According to DFT-r2SCAN, BeCu (Pm-3m) has a phonon energy below which half of the resistivity at 77 K lies of 18 meV.
According to DFT-r2SCAN, WO3 (tungsten(VI) oxide) (P2_12_12_1) has a largest Pockels coefficient of 0.46 pm/V, a largest n3r of 6.25 pm/V and a largest n3r over the permittivity along the field of 0.61 pm/V.
At the HSE06 + spin-orbit coupling level, holes in reedmergnerite (NaSi3BO8) (remark: The holes are so heavy that they may hop rather than move in bands, which the calculation assumes) shows a highest power factor over relaxation time (300 K) of 3.0 ×10¹⁰ W/(m K² s), a highest power factor over relaxation time (600 K) of 3.6 ×10¹⁰ W/(m K² s) and a highest power factor over relaxation time (900 K) of 4.7 ×10¹⁰ W/(m K² s).
At the r²SCAN+U+rVV10 level, Mn5O9F (P1) (at T = 300 K) shows a median speed (heat carriers along the best direction) of 4.1 km/s and a median lifetime (heat carriers along the best direction) of 13 ps.